Simulation summary

Task: estimate the GGA-PBEsol result for In3GaZn2O8 (Cm) (remark: doubtful: it includes the strain energy of another functional's geometry).
Answer: formation energy -1.64 eV per atom

Task: estimate the MS2 result for MoNbN2 (P-6m2).
Answer: density of states within about 0.2 eV of the Fermi level 0.467 states/eV per atom and mean Fermi velocity 4.666 10⁵ m/s

Q: What does rev-vdW-DF2 give for β-SnS (Cmcm) (+2.4% uniaxial strain along [001], other dimensions held)?
A: The mean electron effective mass is 0.21 electron masses.
Experiment gives unstrained SnS (Pnma) an electron mass of 0.45 m_e (density-of-states, approximate).

Q: What does PBE+D3(BJ) give for Hf2SSe2Te (P3m1) (P3m1 order with 10% unlike pairs)?
A: The density of states within about 0.4 eV of the Fermi level is 0.181 states/eV per atom and the energy relative to the P3m1 order with 20% unlike pairs is -3.011 meV/atom.

Q: What does GGA-PBEsol give for Mo2HfN3 (P-3m1)?
A: The density of states within about 0.2 eV of the Fermi level is 0.492 states/eV per atom.

Task: estimate the r2SCAN+D3(BJ) result for HfWSe2Te2 (P-6m2) (on the lattice of WMoSe2Te2).
Answer: density of states within about 0.2 eV of the Fermi level 0.624 states/eV per atom

Task: estimate the rev-vdW-DF2 result for Ge2Sc2Te5 (R3m).
Answer: density 5.591 g/cm³, mean distance to the nearest neighbour 2.842 Å, lattice constant a 4.086 Å, lattice constant c 53.81 Å and mean distance from the Sc site to its 6 nearest neighbours 2.928 Å

Q: What does GGA-PBE give for FeCo2Ni (P4/mmm)?
A: The density of states within about 0.2 eV of the Fermi level is 0.919 states/eV per atom, the mean Fermi velocity is 3.420 10⁵ m/s, the spin polarisation near the Fermi level is -65.97 % and the largest spin moment on one atom is 2.709 μB.

Q: What does GGA-PBEsol give for In5GaAs6 (Pmm2)?
A: The volume is 27.3 Å³ per atom.

Q: What does PBE+U give for Sr2VIrO6 (C2/m)?
A: The largest spin moment on one atom is 0.000 μB.

Task: estimate the GGA-PBEsol result for ordered Hg0.25Zn0.75Te (Amm2).
Answer: volume 29.5 Å³ per atom

Task: estimate the PET-OMat-S (machine-learned potential) result for ordered Cs0.5K0.5Br (P-3m1) (-0.75% biaxial strain in the (0001) plane).
Answer: energy relative to the unstrained cell 0.335 meV/atom and mean in-plane stress, positive in tension -0.164 GPa